Computed values

Q: What does optB86b-vdW on r2SCAN geometries give for Cr on Si's site in RhSi (space group Pnma) (remark: not checked against measurements)?
A: The solution energy (against bulk Cr and bulk Si) is 2.99 eV.

Task: estimate the DFT-r2SCAN result for an added Ir atom in a-ZrSiO4 (charge -1, Fermi level at mid-gap, mean over cells' lowest sites) (remark: not checked against measurements; a learned potential made the glass).
Answer: solution energy (against bulk Ir) 4.39 eV and solution energy (against a free Ir atom) -2.71 eV

Task: estimate the PBE0-D3(BJ) on r2SCAN+rVV10 geometries result for one CO2 molecule in vitreous GeSe2 (at one cell's lowest site, centred 3.15 Å from the nearest atom of the undisturbed glass, closest contact C to Se 3.34 Å) (remark: not checked against measurements; a learned potential made the glass).
Answer: solution energy (from the free gas, negative if bound) -0.35 eV

Task: estimate the RPBE on rescaled r2SCAN geometries result for the V_Nb–Cl complex in hexagonal niobium diboride (NbB2) (space group P6/mmm) (Cl next to 10 B and 2 Nb, including the vacancy's formation, Cl taken from Cl2 gas, removed Nb referred to the pure element) (remark: not checked against measurements; the real crystal is probably full of vacancies, unlike this ideal one).
Answer: solution energy (without zero-point energy) 7.62 eV and solution energy (with zero-point energy from r2SCAN) 7.65 eV

Q: What does DFT-r2SCAN give for an extra Mo atom in amorphous SiO2 of low density (charge 0, mean over cells' lowest sites) (remark: not checked against measurements; the glass is a bond-switching model)?
A: The solution energy (against bulk Mo) is 4.69 eV and the solution energy (against a free Mo atom) is -0.92 eV.

Task: estimate the HSE06 on r2SCAN geometries result for an added Fe atom in a-Si3N4 (charge +3, Fermi level at mid-gap, mean over cells' lowest sites) (remark: not checked against measurements; a learned potential made the glass; charge or spin leaves the guest in some cells; the guest binds to a flaw of the glass in some cells).
Answer: solution energy (against a free Fe atom) -0.31 eV

Task: estimate the PBEsol on r2SCAN geometries result for silicon replacing gold in cubic gold dialuminide (AuAl2) (space group Fm-3m) (remark: not checked against measurements).
Answer: solution energy (against bulk Si and bulk Au) 1.43 eV

Q: What does r2SCAN+rVV10 on rescaled r2SCAN geometries give for F bound to the V vacancy in cubic vanadium(IV) carbide (VC) (space group Fm-3m) (F next to 5 V and 10 C, host C displaced off the lattice sites, including the vacancy's formation, F taken from HF with release of H2, removed V referred to the pure element) (remark: not checked against measurements; run without spin, though r2SCAN would give the crystal moments)?
A: The solution energy (without zero-point energy) is 3.83 eV and the solution energy (with zero-point energy from r2SCAN) is 3.77 eV.

Task: estimate the DFT-r2SCAN result for interstitial Cd in Ta5N6 (space group P63/mcm) (remark: not checked against measurements; the ideal crystal is unstable in this method).
Answer: solution energy (against bulk Cd) 4.29 eV

Task: estimate the RPBE on r2SCAN geometries result for interstitial V in Ta2C (space group P-3m1) (remark: not checked against measurements).
Answer: solution energy (against bulk V) 5.49 eV

Task: estimate the DFT-r2SCAN result for an added Ni atom in a-ZrO2 (charge 0, mean over cells' lowest sites) (remark: not checked against measurements; a learned potential made the glass).
Answer: solution energy (against bulk Ni) 1.46 eV and solution energy (against a free Ni atom) -3.13 eV

Task: estimate the optB86b-vdW on r2SCAN geometries result for Bi on B's site in TaB2 (space group P6/mmm) (remark: not checked against measurements).
Answer: solution energy (against bulk Bi and bulk B) 12.82 eV

Q: What does DD-PBE0 on r2SCAN geometries give for an added Ga atom in a-Y2O3 (charge +3, Fermi level at mid-gap, mean over cells' lowest sites) (remark: not checked against measurements; a learned potential made the glass)?
A: The solution energy (against a free Ga atom) is -4.49 eV.

Task: estimate the RPBE on r2SCAN geometries result for niobium replacing silicon in tetragonal moly disilicide (MoSi2) (space group I4/mmm) (rich limits set by the pure elements or spontaneous vacancies, ignoring other compounds) (remark: not checked against measurements; may not be converged with the cell's size).
Answer: solution energy (Mo-rich, Nb from bulk Nb) 1.68 eV and solution energy (Si-rich, Nb from bulk Nb) 2.37 eV

Q: What does PBEsol on r2SCAN geometries give for an added Ag atom in a-Ru72B28 (relaxed from the largest voids, mean over sites) (remark: not checked against measurements; a learned potential made the glass)?
A: The solution energy (against bulk Ag) is 2.22 eV and the solution energy at the easiest hop's saddle (against bulk Ag) is 4.31 eV.

Task: estimate the PBEsol on r2SCAN geometries result for an extra Ni atom in amorphous Y2O3 (charge +1, Fermi level at mid-gap, mean over cells' lowest sites) (remark: not checked against measurements; a learned potential made the glass; the glass settled further in some cells).
Answer: solution energy (against bulk Ni) 1.15 eV and solution energy (against a free Ni atom) -4.31 eV

Task: estimate the r2SCAN+rVV10 on r2SCAN geometries result for an excess Sr atom dissolved in porous OSG (SiCOH) at two methyl groups per three Si (charge +1, Fermi level at mid-gap, mean over cells' lowest sites) (remark: not checked against measurements; the glass is a bond-switching model).
Answer: solution energy (against bulk Sr) -0.60 eV and solution energy (against a free Sr atom) -2.57 eV

Task: estimate the DFT-r2SCAN result for an interstitial Tl in fluorinated silica glass (SiOF) containing 7% F (charge +3, Fermi level at mid-gap, mean over cells' lowest sites) (remark: not checked against measurements; the glass is a bond-switching model).
Answer: solution energy (against bulk Tl) 9.83 eV and solution energy (against a free Tl atom) 7.75 eV

Task: estimate the HSE06 on r2SCAN geometries result for an extra Sb atom in amorphous sp²-bonded BN (charge 0, mean over cells' lowest sites) (remark: not checked against measurements; the glass is a bond-switching model; the guest binds to a flaw of the glass in some cells; the glass settled further in some cells).
Answer: solution energy (against a free Sb atom) -1.50 eV

Q: What does DFT-r2SCAN give for interstitial germanium in cubic tungsten mononitride (WN) (space group Pm-3m) (remark: not checked against measurements)?
A: The solution energy (against bulk Ge) is 2.61 eV.

Task: estimate the r2SCAN+rVV10 on r2SCAN geometries result for an added Ni atom in a-Hf2Si2O5N2 (charge +1, Fermi level at mid-gap, mean over cells' lowest sites) (remark: not checked against measurements; a learned potential made the glass).
Answer: solution energy (against bulk Ni) 1.13 eV and solution energy (against a free Ni atom) -3.71 eV

Q: What does RPBE on r2SCAN geometries give for magnesium replacing iridium in cubic IrAl (space group Pm-3m) (remark: not checked against measurements)?
A: The solution energy (against bulk Mg and bulk Ir) is 1.84 eV.

Q: What does DD-PBE0 on r2SCAN geometries give for an extra Ir atom in hydrogenated amorphous silicon carbonitride (SiCN:H) with 21% H (charge -1, Fermi level at mid-gap, mean over cells' lowest sites) (remark: not checked against measurements; the glass is a bond-switching model; the guest binds to a flaw of the glass in some cells; the glass settled further in some cells)?
A: The solution energy (against a free Ir atom) is -6.17 eV.

Q: What does RPBE on r2SCAN geometries give for an extra V atom in amorphous Ru37Ta37N26 (relaxed from the largest voids, mean over sites) (remark: not checked against measurements; a learned potential made the glass)?
A: The solution energy (against bulk V) is -0.10 eV.

Q: What does r2SCAN on r2SCAN+rVV10 geometries give for one NH3 molecule in Si-rich hydrogenated amorphous silicon nitride (a-SiN:H, 13 at.% H, Si52N56H16 supercell) (at one cell's lowest site, centred 1.93 Å from the nearest atom of the undisturbed glass, closest contact N to H 1.88 Å) (remark: not checked against measurements; the glass is a bond-switching model; for the intact gas, which may also react with the glass)?
A: The solution energy (from the free gas, negative if bound) is -0.36 eV.

Task: estimate the DFT-r2SCAN result for interstitial zinc in tetragonal TiTaN2 (space group I4_1/amd) (an ordered alloy) (remark: not checked against measurements).
Answer: solution energy (against bulk Zn) 8.63 eV

Q: What does RPBE on r2SCAN geometries give for cadmium replacing carbon in cubic hafnium(IV) carbide (HfC) (space group Fm-3m) (remark: not checked against measurements)?
A: The solution energy (against bulk Cd and diamond) is 5.90 eV.

Task: estimate the RPBE on r2SCAN geometries result for potassium replacing copper in tetragonal copper dialuminide (CuAl2) (space group I4/mcm) (remark: not checked against measurements).
Answer: solution energy (against bulk K and bulk Cu) 5.09 eV

Task: estimate the DFT-r2SCAN result for interstitial In in Pd2Si (space group P-62m) (remark: not checked against measurements).
Answer: solution energy (against bulk In) 0.41 eV

Task: estimate the RPBE on r2SCAN geometries result for antimony replacing carbon in orthorhombic molybdenum hemicarbide (Mo2C) (space group Pbcn) (remark: not checked against measurements).
Answer: solution energy (against bulk Sb and diamond) 7.14 eV

Q: What does PBEsol on r2SCAN geometries give for substitutional manganese in hexagonal hafnium metal (Hf) (space group P6_3/mmc) (remark: not checked against measurements)?
A: The solution energy (against bulk Mn) is 0.86 eV.

Q: What does PBEsol on r2SCAN geometries give for iridium replacing tantalum in tetragonal Ta4N5 (space group I4/m) (rich limits set by the pure elements or spontaneous vacancies, ignoring other compounds) (remark: not checked against measurements)?
A: The solution energy (Ta-rich, Ir from bulk Ir) is 5.93 eV and the solution energy (N-rich, Ir from bulk Ir) is 3.09 eV.